hybrid DFT (HSE06) run on C5A3 (Al₆Ca₅O₁₄) finished: heat of formation = -3.1 eV/atom